Simulation summary

ScPdGa2 (space group Cmcm, No. 63), (001) surface, Ga termination above ScPd
functional: DFT-r2SCAN
direction-averaged surface stress (tensile positive): 1.5 N/m